Formula & Symmetry & System & Method & Mean distance from Zr to its 8 nearest neighbours [Å] & Mean distance from Hf to its 8 nearest neighbours [Å] \\
\hline
HfZrSiGeO8 & P2 & 2 + 2 superlattice & DFT-PBEsol & 2.197 & 2.180 \\